hybrid DFT (HSE06) run on YNb(PO4)2(SO4) in Cc finished: theoretical band gap = 4.04 eV
DFT (r2SCAN) run on Y3Co2Sn3 in Cmcm finished: net magnetic moment = 0.00 μB/atom
DFT (r2SCAN) run on Tl2Zn3RuF12 in R-3m finished: net magnetic moment = 0.11 μB/atom
DFT (r2SCAN) run on MgPd6Zn in P4/mmm finished: mean Bader basin volume (Mg) = 5.3 Å³, mean Bader basin volume (Pd) = 17.0 Å³, mean Bader basin volume (Zn) = 11.2 Å³
DFT (r2SCAN) run on Ca2AgAu2 in Immm finished: nearest neighbours (Au–Au) = 2.80 Å, nearest neighbours (Ag–Au) = 2.85 Å, nearest neighbours (Ca–Au) = 3.07 Å
DFT (r2SCAN) run on VWMo in Amm2 finished: unscreened plasma energy of free electrons = 6.26 eV, least unscreened plasma energy over polarisations = 5.91 eV, lowest plasmon = 10.92 eV, plasmonic quality −ε1/ε2 at 633 nm = 0.05, sunlight absorbed by an opaque piece = 35 %, daylight through a 10 nm film = 17 %
DFT (r2SCAN) run on Hf3Fe2 in P4/mmm finished: states at Fermi level with spin-orbit coupling = 0.60 per eV per atom, cohesive energy with spin-orbit coupling = 5.54 eV/atom
DFT (r2SCAN) run on NiCo2Se4 in Fd-3m finished: colour CIELAB (L*) = 77, colour CIELAB (a*) = 1, colour CIELAB (b*) = 4, colour CIELAB (C*) = 4
DFT (r2SCAN) run on CoNi2Zn in Pmmm finished: mean Bader basin volume (Co) = 10.8 Å³, mean Bader basin volume (Ni) = 11.5 Å³, mean Bader basin volume (Zn) = 11.0 Å³
DFT (r2SCAN) run on Mg2Cu3Ge in R-3m finished: mean Bader basin volume (Mg) = 6.1 Å³, mean Bader basin volume (Cu) = 17.8 Å³, mean Bader basin volume (Ge) = 21.7 Å³
DFT (r2SCAN) run on YPt2O6 in P-31m finished: permittivity at 633 nm (ε1) = 5.3, permittivity at 633 nm (ε2) = 0.44
DFT (r2SCAN) run on RhPt2Zn6 in C2/m finished: interband ε2 (0.5 eV) = 82, interband ε2 (0.75 eV) = 37, interband ε2 (1 eV) = 27, interband ε2 (1.25 eV) = 25, interband ε2 (1.5 eV) = 20, interband ε2 (2 eV) = 16
r2SCAN+U+rVV10 run on Ni(AsF6)2 in P-1 finished: electrons per atom (filled shells, F 2p) = 5.5, band centre from the valence band top (filled shells, F 2p) = -2.32 eV
hybrid DFT (HSE06) run on Ca2AgSb in Fm-3m finished: theoretical band gap with spin-orbit coupling = 0.07 eV
DFT (r2SCAN) run on Mo4Fe25 in I-43m finished: site moments (Mo) = -0.69 μB
r2SCAN+rVV10 run on RbSrNbS4 in P21/m finished: energy above hull = 0.0 meV/atom, cohesive energy = 4.77 eV/atom, density = 3.20 g/cm³